DFT results

At the r2SCAN+rVV10 level, La5In3Br (space group P63/mcm) shows a largest atomic moment of 0.20 μB, a magnetisation of 0.00 T, a size of the spin polarisation at Fermi level of 0.00 % and a lead of parallel spins over the best other order of -11 meV per magnetic atom.